* Hf0.5Zr0.5O2 in the monoclinic P21/c phase, anion-doped with Se on 1.56% of anion sites, cell and ions relaxed to zero stress, single Hf16Zr16O63Se SQS cell: r2SCAN+rVV10 Q_Bader(Hf), mean 2.71 e, Q_Bader(Zr), mean 2.68 e, Q_Bader(O), mean -1.35 e, Q_Bader(Se), mean -1.04 e